Computed values

Crystal, Case, Theory, Remark, Share of the CBM partial charge density in layer 1 from the bottom [%], Share of the CBM partial charge density in layer 2 from the bottom [%], Share of the CBM partial charge density in layer 3 from the bottom [%], Share of the CBM partial charge density in layer 4 from the bottom [%]
4L GaS (AbbA/BaaB/AbbA/BaaB), "bottom-up stacking notation, uppercase anions", HSE06 on r2SCAN+rVV10 geometries, not checked against measurements, 12, 38, 38, 12
a 4-layer stack of GaSe in AbbA CaaC AccA CaaC stacking, "sites lettered from the bottom, anions in capitals", HSE06 on r2SCAN+rVV10 geometries, not checked against measurements, 18, 31, 32, 20